DFT results

- third first-order saddle point in the H2O2-driven aqueous oxidation of the Al-As bond of the AlAs cluster model Al(OH)2(H2O)-AsH2, 3 further explicit waters, etchant at 1 mol/L, multistep oxidation; at this point: As-O forms, Al-As breaks, O-O breaks and H transfer: B3LYP-D4/C-PCM internuclear distance of the scissile Al–As bond to the leaving group 2.610 angstrom, unsigned wavenumber of the imaginary mode 476 cm-1